First-principles data

At the DFT (LDA) level, a sheet of 1T-HfSe2 in P-3m1 (2 layers) shows a valence band maximum below the vacuum level of 5.69 eV.
At the PET-OMat-S (machine-learned potential) level, a monoclinic ordered Hf₀.₅Zr₀.₅N(010) slab in No. 12 (4.8-Å-thick slab) shows a surface energy σ of 2.00 J m-2.